{"formula": "In6GaAlN8 (indium gallium aluminum nitride)", "sg": "Pm", "case": "V_N⁰ (site 1 of 8), 32-atom supercell", "xc": "DFT-r2SCAN", "remark": "doubtful: the result may have an error that comes from the set-up or the analysis", "mean outward relaxation of the nearest neighbours around the defect [Å]": 0.197}
{"formula": "Ti5AlSb2 (titanium aluminum antimonide)", "sg": "I4/mcm", "xc": "PET-OMAD-S (machine-learned potential)", "modulus of rigidity (Hill average) [GPa]": 61.06, "E_Hill [GPa]": 155.8, "C11 [GPa]": 222.8, "C12 [GPa]": 86.95, "C13 [GPa]": 58.80, "C33 [GPa]": 194.9}
{"formula": "intermetallic Ca2Pt4ZnSn3", "sg": "P-4m2", "case": "V_Sn⁰ (4-fold site), 30-atom supercell, referenced to the pure elements", "xc": "DFT-r2SCAN", "defect formation energy [eV]": 2.18}
{"formula": "manganese aluminum", "sg": "Pm-3m", "case": "Re_Mn, site fraction 1/16", "xc": "DFT (LDA)", "N(E) within ~0.4 eV of EF [states/eV per atom]": 0.988, "spin polarization P close to the Fermi level [%]": -69.71, "total spin moment ms of the cell [μ_B]": 27.72, "highest spin magnetic moment among all atomic sites [μ_B]": 1.962}
{"formula": "tetrataenite (FeNi)", "case": "(110) face, 5.2 Å thick film", "xc": "DFT-r2SCAN", "remark": "doubtful: it includes the strain energy of another functional's geometry", "E_surf [J/m²]": 2.53}
{"formula": "wurtz-stannite MgCu2SiS4", "case": "Pd_Si, site fraction 1/4", "xc": "DD-r2SCANH", "calculated maximum gap around the Fermi energy [eV]": 1.960, "calculated energy separation between the highest filled and lowest empty states [eV]": 0.948, "lab value": "undoped MgCu2SiS4 (orthorhombic, Pmn21): band gap = 3.2 eV"}
{"formula": "AgHg2BSe4", "sg": "I-4", "case": "(100) face, 8.6 Å thick film", "xc": "DFT-r2SCAN", "valence band maximum below the vacuum level [eV]": 5.07}
{"formula": "BaAg3Sb2 (barium silver antimonide)", "sg": "P-1", "case": "N_i⁰, 24-atom supercell, referenced to the pure elements", "xc": "DFT-HSE06", "remark": "doubtful: it includes the strain energy of another functional's geometry", "defect formation energy [eV]": 1.62}
{"formula": "CsCl-type cobalt aluminide", "case": "Sb_Co, site fraction 1/16", "xc": "DFT-r2SCAN", "remark": "doubtful: two programs disagree under PBEsol", "energy of substitution [eV]": 4.10}
{"formula": "AgMnTiS4 (silver manganese titanium sulfide)", "sg": "Imma", "case": "Mn_i⁰, 28-atom supercell", "xc": "AM05", "N(E) within ~0.4 eV of EF [states/eV per atom]": 0.518, "spin polarization P close to the Fermi level [%]": -10.37, "total spin moment ms of the cell [μ_B]": 3.786, "highest spin magnetic moment among all atomic sites [μ_B]": 3.663}
{"formula": "intermetallic Zr4Ag3", "sg": "I4/mmm", "case": "(100) face, 5.0 Å thick film", "xc": "DFT-PBEsol", "work function Φ [eV]": 3.62}
{"formula": "In2STe2", "sg": "Fdd2", "case": "Ne_i⁰, 30-atom supercell", "xc": "DSH", "calculated maximum gap around the Fermi energy [eV]": 2.427, "calculated energy separation between the highest filled and lowest empty states [eV]": 2.427}
{"formula": "ZrTiN", "sg": "Pmmn", "case": "(100) surface, 9.5 Å film", "xc": "rMS-RPBEl", "N(E) within ~0.2 eV of EF [states/eV per atom]": 0.777}
{"formula": "intermetallic YRh2Zn2", "sg": "P4/mbm", "xc": "DFT-PBEsol", "N(E) within ~0.2 eV of EF [states/eV per atom]": 0.321}
{"formula": "CdZn5S5Se", "sg": "R3", "case": "neutral O interstitial, 24-atom cell, from the pure elements", "xc": "r2SCAN+rVV10", "remark": "doubtful: it includes the strain energy of another functional's geometry", "defect formation energy [eV]": -0.10}
{"formula": "SrSn2Se3", "sg": "P-3m1", "xc": "DFT-r2SCAN", "hole conductivity effective mass (directional harmonic mean) [m₀]": 0.195}